At the r²SCAN0 level, NaCaY2F9 (P6_3) shows a calculated band gap of 11.56 eV.
At the HSE06 level, sodium cuprate(III) (Cmcm) shows a calculated band gap of 2.48 eV.
According to r²SCAN, Ra2YGaTe5 (P-1) has a density of 6.06 g/cm³ and a cohesive energy of 3.87 eV/atom.
At the r²SCAN level, Mg2ZnN2 (I4/mmm) shows a density of 2.97 g/cm³ and a cohesive energy of 3.57 eV/atom.
At the HSE06 level, LiLu5S8 (C2/m) shows a calculated least direct gap of 2.23 eV.
According to r²SCAN, Re3BC (P6_3mc) has a volume of 11.1 Å³ per atom.
According to r²SCAN, Na2EuSiO4 (I-42m) has a density of 4.63 g/cm³ and a cohesive energy of 5.18 eV/atom.
At the r²SCAN level, PbCr2S4 (Fd-3m) shows a volume of 21.8 Å³ per atom.
At the r²SCAN+U level, LiFeAs2O7 (P2_1) shows a density of 3.81 g/cm³ and an energy above competing phases of 7 meV/atom.
At the r²SCAN+U level, FeClF2 (Cc) shows a largest altermagnetic splitting of 0.23 eV, a mean altermagnetic splitting of 0.051 eV and a lead of the best altermagnetic order over the best other of 0.6 meV per magnetic atom.
At the PBE level, Hf2Ta2TeSe (Pmma) shows a volume of 23.8 Å³ per atom.
According to r²SCAN, LiCuMnS2 (P2/m) has a volume of 16.3 Å³ per atom.
At the PBE level, PrCo5P3 (Cmcm) shows a bulk modulus of 187 GPa.
According to optB86b-vdW, ThSiI (P-3m1) has a density of 7.30 g/cm³, an energy above competing phases of -52 meV/atom and a states at Fermi level of 0.31 per eV per atom.
At the PBE level, ScTiPt2 (Fm-3m) shows a calculated band gap of 0.00 eV.
According to r²SCAN, cubic barium zirconate (Pm-3m) has a net moment of 0.00 μB per atom.
At the HSE06 level, Cu2HfTeS2 (C2/m) shows a calculated band gap of 0.25 eV.
At the DD-RSH-CAM with spin-orbit coupling level, CsZnP (P63/mmc) shows a calculated band gap of 1.32 eV.
At the r²SCAN level, LaCuGa (Pnma) shows a density of 7.22 g/cm³, an energy above competing phases of 9 meV/atom, a cohesive energy of 4.05 eV/atom and a states at Fermi level of 0.58 per eV per atom.
According to PBE, CoMo3N4 (P-3m1) (no spin) has a density of 8.71 g/cm³, a cohesive energy of 5.89 eV/atom and a states at Fermi level of 0.62 per eV per atom.
At the r²SCAN+rVV10 level, Mn3Se2Br2 (Imma) shows a calculated least direct gap of 1.39 eV.
According to PBE, Si9H (R-3m) has a density of 2.07 g/cm³, an energy above competing phases of 8 meV/atom and a cohesive energy of 4.32 eV/atom.
At the HSE06 level, ScWO4 (C2/m) shows a calculated band gap of 1.94 eV.
According to PBE, Pb2AlF7 (Cc) has an energy of formation of -2.82 eV per atom.